Computed values

Ir on ZnS(110) by r2SCAN with HSE06 band edges (remark: this method failed a lab check: a barrier's change between two contacts on one III–V crystal; this method failed a lab check: a barrier's change between two nitrides or other such compounds on Si or Ge) => electron barrier 1.29 eV, hole barrier 2.07 eV
MgGeP2(001) [I-42d] with a LiCl(100) [Fm-3m] overlayer by r2SCAN+rVV10 => work of separation 0.370 J/m², shortest distance across 2.45 Å, interface dipole -0.908 eV
In0.5625Ga0.4375As/In0.125Al0.8125Ga0.0625As0.6875Sb0.3125 on InP(001) by HSE06 + spin-orbit coupling => hole barrier from the first layer into the second 0.0456 eV, theoretical first layer's gap 0.601 eV
Mg2Pd5P2 (P4/mmm, No. 123), (113) surface by PBEsol => work function 4.55 eV
RbH(100) [Fm-3m] with a BaO(100) [Fm-3m] overlayer, coincidence cell 2 by r2SCAN+rVV10 => work of separation 0.222 J/m², shortest distance across 3.15 Å, interface dipole 0.327 eV
Hf10NiSnSb4 (I422, No. 97), (111) surface, spin polarization neglected by r²SCAN => surface energy 1.66 J/m2
In0.375Ga0.625N–In0.375Al0.625N heterointerface on a (0001) In0.375Ga0.625N substrate by HSE06 + spin-orbit coupling => electron barrier from the first layer into the second 0.579 eV, theoretical first layer's gap 1.87 eV, theoretical second layer's gap 2.79 eV
In0.9375Ga0.0625As/In0.25Ga0.75Sb on InAs(001) by HSE06 + spin-orbit coupling => electron barrier from the first layer into the second 0.807 eV, hole barrier from the first layer into the second -0.672 eV, theoretical first layer's gap 0.277 eV, theoretical second layer's gap 0.411 eV